[HISS + one-dimensional multiphonon theory with HSE06 coupling] ZrSiO4 (I41/amd), Y on Zr's site, net spin 2 μB at charge +1 and 1 μB at charge 0 (remark: such values missed their lab check badly, and real capture can be far faster): direct multiphonon hole capture cross-section at room temperature, charge state 0 = 3e-15 cm²
[HISS + one-dimensional multiphonon theory with HSE06 coupling] diamond cubic Si, N_Si-Al_Si complex, total spin moment of 0 μB in the 0 charge state and 1 μB in the -1 charge state (remark: one vibration describes it poorly; such values missed their lab check badly, and real capture can be far faster): direct non-radiative multiphonon capture cross-section for electrons at room temperature, defect initially in charge state 0 = 4.2e-17 cm²
[HSE06 + one-dimensional multiphonon theory] 3C-SiC (#216), W_Si, total spin moment of 0 μB in the +2 charge state and 1 μB in the +1 charge state (remark: from an extrapolated curve; other routes probably dominate; such values missed their lab check badly, and real capture can be far faster): direct non-radiative multiphonon capture cross-section for electrons at room temperature, defect initially in charge state +2 = 1.6e-21 cm², direct non-radiative multiphonon capture cross-section for electrons at 150 K, defect initially in charge state +2 = 2.5e-21 cm², direct non-radiative multiphonon capture cross-section for electrons at 450 K, defect initially in charge state +2 = 1.6e-21 cm², electron trapping coefficient at room temperature via direct multiphonon emission, trap charge state +2 prior to capture = 3.3e-14 cm³/s, thermal activation energy of σn near 300 K, electron capture at q = +2 = -0.01 eV
[HSE06 + one-dimensional multiphonon theory] monoclinic ZrO2, Au_Zr, total spin moment of 1 μB in the -4 charge state and 0 μB in the -5 charge state (remark: it has rearranged away from the named sites; one charge is never the lowest (negative U); an unsure charge correction; other routes probably dominate; the repulsion is overstated; such values missed their lab check badly, and real capture can be far faster): direct non-radiative multiphonon capture cross-section for electrons at room temperature, defect initially in charge state -4 = 1.3e-22 cm², direct non-radiative multiphonon capture cross-section for electrons at 150 K, defect initially in charge state -4 = 1.7e-24 cm², direct non-radiative multiphonon capture cross-section for electrons at 450 K, defect initially in charge state -4 = 9.1e-22 cm², electron trapping coefficient at room temperature via direct multiphonon emission, trap charge state -4 prior to capture = 8.5e-16 cm³/s, thermal activation energy of σn near 300 K, electron capture at q = -4 = 0.14 eV
[HSE06 + one-dimensional multiphonon theory] InGaZnO4 (P2/m), Sn on In's site next to interstitial O, with its cations ordered, on the In site with 6 O neighbours at a mean 2.19 Å, net spin 1 μB at charge 0 and 0 μB at charge -1 (remark: one charge is never the lowest (negative U); it has rearranged away from the named sites; the pair isn't bound at some charges; the carrier changes its orbital on the way; one vibration describes it poorly; such values missed their lab check badly, and real capture can be far faster): direct non-radiative multiphonon capture cross-section for electrons at room temperature, defect initially in charge state 0 = 4.7e-21 cm², direct non-radiative multiphonon capture cross-section for electrons at 450 K, defect initially in charge state 0 = 1.8e-19 cm², electron trapping coefficient at room temperature via direct multiphonon emission, trap charge state 0 prior to capture = 1.1e-13 cm³/s, thermal activation energy of σn near 300 K, electron capture at q = 0 = 0.28 eV
[DD-r2SCAN + one-dimensional multiphonon theory with HSE06 coupling] tetragonal SrTiO3 (I4/mcm), Hg on Ti's site, net spin 1 μB at charge +1 and 0 μB at charge 0, in a metastable form at charge +1 (remark: one charge is never the lowest (negative U); depends on the cell's size; may include a distortion of the host itself; other routes probably dominate; such values missed their lab check badly, and real capture can be far faster): direct non-radiative multiphonon capture cross-section for electrons at room temperature, defect initially in charge state +1 = 2.5e-19 cm²
[r2SCAN + one-dimensional multiphonon theory with HSE06 coupling] rutile TiO2, Ru_Ti, total spin moment of 2 μB in the +2 charge state and 3 μB in the +1 charge state (remark: depends on the cell's size; other routes probably dominate; such values missed their lab check badly, and real capture can be far faster): direct non-radiative multiphonon capture cross-section for electrons at room temperature, defect initially in charge state +2 = 1.1e-24 cm²
[r2SCAN + one-dimensional multiphonon theory with HSE06 coupling] zinc-blende GaAs (#216), V_As-Sn_Ga complex, total spin moment of 0 μB in the +2 charge state and 1 μB in the +1 charge state (remark: one charge is never the lowest (negative U); the carrier changes its orbital on the way; such values missed their lab check badly, and real capture can be far faster): direct multiphonon hole capture cross-section at room temperature, charge state +1 = 2e-16 cm²